Calculated properties

Within r2SCAN meta-GGA, Br at an interstitial site in orthorhombic La2ZnO4 [Pnma, orthorhombic] is found to have a relaxation volume Ω_rel of an interstitial bromine atom of 17.4 Å^3 and a M_tot(host cell + one Br atom) − M_tot(host cell) of 1 μB.

Within r2SCAN+U, Br at an interstitial site in orthorhombic BaNiO2 [Cmcm, orthorhombic] is found to have a relaxation volume Ω_rel of an interstitial bromine atom of 51.3 Å^3 and a M_tot(host cell + one Br atom) − M_tot(host cell) of 3 μB.